[Fe(CH3N5)(OH)2(H2O)3]+ in water, distorted octahedral, sextet, ligand bound by 1 ring N, protonated at ring N; ligand, in any protonation state: 5-aminotetrazolate by ωB97M-V/SMD//B3LYP-D4 with no outer waters => IAO net charge q(Fe) 1.85 e, intrinsic atomic orbital charge on the 5-aminotetrazolate ligand 0.14 e, average OH ligand charge (IAO) -0.62 e, average net charge per water ligand from IAO population analysis 0.08 e, most positive IAO partial charge among the hydrogen atoms 0.438 e, atomic spin population of iron 4.26
Co [No. 194], compression ∥ [10-10], all other σ_ij = 0 by r2SCAN (remark: not checked against measurements; the functionals may not fail in the same way; the crystal gives way abruptly) => ideal compressive strength σ_c (first local maximum in true stress) 4.69 GPa, compressive ε_eng at σ_peak 3 %
platinum grain-boundary diffusion along the CSL Σ5 (210)[001] symmetric tilt boundary in face-centred cubic copper by RPBE (remark: the same calculation in r2SCAN missed its lab check) => segregation energy, E_seg, with respect to the most stable bulk site in Cu (negative for attraction) -0.21 eV
LuNiAl [P-62m], r2SCAN structure by r2SCAN + spin-orbit coupling + Boltzmann transport with a constant relaxation time (remark: the same calculation in r2SCAN missed its lab check on Hall coefficients for a constant mean free path; a component's sign depends on the scattering that is assumed; so anisotropic that a polycrystal's value can lie far from the mean) => low-field ordinary Hall constant at 295 K for a field applied along the a direction (positive if hole-like) 2.59 ×10⁻¹⁰ m³/C, ordinary weak-field Hall coefficient at 295 K with the field along the c axis (negative for electron-like carriers) 0.649 ×10⁻¹⁰ m³/C, orientationally averaged weak-field ordinary Hall coefficient at 295 K 1.94 ×10⁻¹⁰ m³/C
Ga2O3 with an amorphous structure, Ga atom (neighbours O at 1.86, 1.91, 1.91 and 1.92 Å; nearest metal Ga at 2.82 Å; 1.78 Å from the defect) at an O vacancy holding one H (charge 0; as H on metal; the missing O was bonded to 3 Ga; nearest metals Ga at 1.4 Å, Ga at 1.8 Å, Ga at 2.6 Å, Ga at 3.4 Å and Ga at 3.5 Å) by LAK on r2SCAN geometries (remark: not checked against measurements; a learned potential made the glass; the isotropic part lacks core polarization; this form is never the stable one in HSE06) => ⁶⁹Ga isotropic hyperfine coupling constant 314 MHz, ⁶⁹Ga hyperfine tensor principal component with the smallest absolute value 282 MHz, ⁶⁹Ga HFC tensor principal value of intermediate magnitude 287 MHz, ⁶⁹Ga hyperfine tensor eigenvalue of greatest magnitude 374 MHz
the gas-phase dissociative electron attachment e⁻ + Si2H6 → Si2H5 + H⁻ by PBE0-D3(BJ)//ωB97X-D3(BJ) (remark: not checked against measurements) => thermochemical threshold E_th(0 K) 3.00 eV
reaction Al(CH3CH(CH2)CH3)I* → Al(CH3CH(CH2)CH3)* + I* on Al-terminated θ-CuAl2(001) by RPBE//rev-vdW-DF2 (remark: this method puts whole depositions too far uphill) => energy change of the surface reaction, each species adsorbed on its own 0.16 eV
TiN(100) (clean surface), inhibitor layer of CF3COOH (bound by CF3COOH → C2O2F3* + ½ H2), lateral cell area: 1.78 nm² by optB88-vdW//r2SCAN+rVV10 (remark: r2SCAN+rVV10 missed its lab check on layers' densities and losses) => incremental reaction energy per molecule from 0 to 0.6 molecules per nm² -2.65 eV, incremental reaction energy per molecule from 0.6 to 1.1 molecules per nm² -2.65 eV, incremental reaction energy per molecule from 1.1 to 1.7 molecules per nm² -2.52 eV, incremental reaction energy per molecule from 1.7 to 2.2 molecules per nm² -2.67 eV, incremental reaction energy per molecule from 2.2 to 3.4 molecules per nm² -2.59 eV, incremental reaction energy per molecule from 3.4 to 3.9 molecules per nm² -2.50 eV
amorphous multicomponent oxide with In, Ga and Zn cations in a mole ratio of 4:2:3, O atom (neighbours Zn at 1.94 Å (which has 4 O), In at 2.05 Å (5 O), In at 2.16 Å (5 O)), quenched structure 1, no defects, broadening of 1 eV, energy axis shifted so the ZnO peak matches experiment by r2SCAN with half a core hole (remark: not checked against measurements; a learned potential made the glass) => peak absorption cross section at the oxygen K edge (1st peak out of 5) 1.07 Mb, absolute height of the 2nd of 5 peaks in the oxygen K-edge absorption spectrum 1.00 Mb, O K-edge XANES peak cross-section (peak 3 of 5) 0.90 Mb, O K-edge XAS intensity at the top of peak 4 of 5 (as a cross section) 0.46 Mb, O K-edge XAS intensity at the top of peak 5 of 5 (as a cross section) 0.46 Mb
one Y atom on free-standing monolayer h-BN with a divacancy, at the transition state for passing through by r2SCAN+rVV10 => vertical distance from the sheet midplane 0.00 Å, Y Bader charge 1.92 e, Y magnetic moment (Hirshfeld) 0.21 Bohr magnetons, spin moment of the whole cell (N↑ − N↓) 1 Bohr magnetons, distance of closest approach between Y and N atoms 2.08 Å, distance of closest approach between Y and B atoms 2.41 Å
Zn(Me-amd)(C2H5) adsorbed on Ni(111), Me-amd: N,N'-dimethylacetamidinate by rev-vdW-DF2 (remark: some starts fell apart, so it may be short-lived) => ΔZPE_ads 0.01 eV, net QTAIM charge on the adsorbate -0.31 e, Δφ on adsorption at 0.85 nm² per adsorbate -1.22 eV, highest unscaled harmonic adsorbate frequency ω_max 3026 cm^-1
beta-Si3N4 [P63/m], Fe on Si's site, net spin 4 μB at charge 0 and 5 μB at charge -1 by HSE06 (remark: the spin is unsure; may be a broken-symmetry spin state; from an extrapolated curve; such values missed their lab check) => Franck–Condon energy E_FC in final charge state 0, from the ground-state geometry of initial charge state -1 0.62 eV, Huang-Rhys parameter for charge state 0, from the relaxed geometry of charge state -1 8.2
tetragonal (P42/nmc) HfO2 co-doped with 6.25 at.% Ba and 6.25 at.% Mo (cation basis), stress-free, Hf28Ba2Mo2O64 SQS supercell, one configuration by LDA (remark: not checked against measurements; the tetragonal cell is distorted, and is tetragonal only on average) => minimum pseudocubic lattice parameter 5.066 Å, length of the middle pseudocubic axis 5.095 Å, longest edge of the pseudocubic cell 5.143 Å
the aqueous cleavage of the Si-O bond of Si(OH)3-OAl(OH)2(H2O) (a cluster model of a silicate of Al) by HF, 3 further explicit waters, etchant at 1 mol/L, associative path by LC-ωPBE-D3(BJ)/SMD//B3LYP-D4 (remark: this method missed its lab check; the change with temperature is unreliable; the metal has fewer neighbors than in many solids, so may react far more easily than its film; the metal may hold too few waters; forms with a further bridge, which can be much lower, were left out) => log10 of the pseudo-first-order Eyring rate constant per bond in s⁻¹ at 80 °C and 1 mol/L etchant 3.3
aqueous conversion of [Y(C2O4)(H2O)7]⁺ (tricapped trigonal prismatic, singlet, ligand bound by 2 carboxyl O) to [Y(C2O4)(H2O)5]⁺ (capped trigonal prismatic, singlet, ligand bound by 2 carboxyl O), balanced by liquid water; ligand, in any protonation state: oxalate by ωB97M-V/SMD//B3LYP-D4 with no outer waters (remark: not checked against measurements) => standard-state Gibbs free energy change (25 °C) -11.6 kJ/mol
gaseous SiFCl2Br, name: bromodichlorofluorosilane by CCSD(T)//ωB97X-D3(BJ) => IP_vert 11.57 eV, adiabatic ionization energy 11.14 eV